Simulation summary

formula, space group, case, functional, remark, result
Pd4Sr3BaTe4, C2, -, PBEsol, -, ΔHf -1.13 eV/atom
ScLa2Mg5(100) surface, I4/mmm, 5.0 Å thick film, PBEsol, -, theoretical band gap 0.00 eV
HNiOCl(010) surface, R3m, 6.5 Å thick film, HISS, -, electron affinity (EA) 3.07 eV
Pt7CaBa2B2, C2/m, "Ca_Pt^{×} (13-fold site), supercell size: 36 atoms", LDA, -, mean density of states in a window of roughly ±0.4 eV centred on EF 0.307 states/eV per atom
Sn2In3Au4Sb, P3m1, "V_In^{×} (site 1 of 3), 30-atom simulation cell, with respect to the elemental phases", MS-B86bl, doubtful: it includes the strain energy of another functional's geometry, formation energy E_f 0.80 eV
PdAuCu4Al6, I4/mmm, -, SevenNet-l3i5 (machine-learned potential), -, highest Γ-point phonon frequency of the simulation cell 273.1 cm-1
Zn3CdS2Te2, Pm, -, AM05, -, theoretical largest energy gap near the Fermi level 0.412 eV; theoretical energy gap between occupied and unoccupied states 0.412 eV
YSc2S3, P-3m1, "(10-10) surface, 9.6 Å film", PBEsol, -, mean density of states in a window of roughly ±0.2 eV centred on EF 0.640 states/eV per atom
Mo4NbTa3, P4/mmm, "Zr_Ta (site 3 of 3), substituted fraction x = 1/12", r2SCAN, -, substitutional energy 0.71 eV
In7AsSb6, R3m, "V_Sb^{×} (site 5 of 6), 42-atom simulation cell, with respect to the elemental phases", SevenNet-0 (machine-learned potential), -, formation energy E_f 1.42 eV
Sn2Er2O7, Fd-3m, "N_O (next to 4 Er), substituted fraction x = 1/28", MACE-MPA-0 (machine-learned potential), -, substitutional energy 4.71 eV
AuPdPt2Ba6, R3, "Ni_Pt (site 1 of 2), substituted fraction x = 1/6", WC, -, mean density of states in a window of roughly ±0.4 eV centred on EF 0.569 states/eV per atom
Al2GaAs3(11-20) surface, P3m1, 8.0 Å thick film, r2SCAN, -, mean nearest-neighbour distance 2.431 angstrom; extent of the slab's atomic coordinates along the surface normal 6.498 angstrom; smallest interatomic separation 2.418 angstrom
MnLiSb, P4/nmm, "S_Sb, substituted fraction x = 1/8", r2SCAN, doubtful, total spin magnetic moment of the cell 0.000 μ_B; maximum spin magnetic moment on a single atom 4.298 μ_B
Pb2MgSSe2(11-20) surface, P3m1, 4.1 Å thick film, r2SCAN, -, specific surface energy 0.21 J m⁻²
VCu3S3Se, R3m, "Br_S, substituted fraction x = 1/12", r²SCAN+rVV10, -, total spin magnetic moment of the cell 1 μ_B; maximum spin magnetic moment on a single atom 0.991 μ_B
Cs2AgAuCl5F, Fmm2, -, SevenNet-l3i5+D3(BJ) (machine-learned potential), -, average volume per atom 28.2 Å³ per atom
NiCo3, R-3m, -, vdW-DF-C09, -, magnetic moment 1.35 μB per atom
MnCuBaSe3(110) surface, Cmcm, 11.4 Å thick film, r²SCAN+rVV10, doubtful: it includes the strain energy of another functional's geometry, specific surface energy 0.53 J m⁻²
PdLaMgSi2(100) surface, I-4m2, 10.4 Å thick film, PBEsol, -, mean density of states in a window of roughly ±0.2 eV centred on EF 0.408 states/eV per atom
SnVHf2Se8, P2/m, "ultrathin sheet, 2-layer-thick film", r²SCAN+D3(BJ), not the ground state; doubtful: the gap is so narrow that the bands may be crossed or inverted, theoretical band gap 0.13 eV
Zn2CaSrSi2, P-3m1, "V_Si^{×}, supercell size: 24 atoms", r2SCAN, -, mean density of states in a window of roughly ±0.4 eV centred on EF 0.356 states/eV per atom
Ni3Pt3Fe7Mn, P4mm, "Zn_Fe (site 6 of 7), x_Zn = 14.3%", HSE06, -, mean density of states in a window of roughly ±0.4 eV centred on EF 0.370 states/eV per atom; spin polarisation near the Fermi level -42.13 %; total spin magnetic moment of the cell 26.77 μ_B; maximum spin magnetic moment on a single atom 3.917 μ_B
GaIn2ScN4(010) surface, C2/m, 6.4 Å thick film, AM05, -, electron affinity (EA) 4.07 eV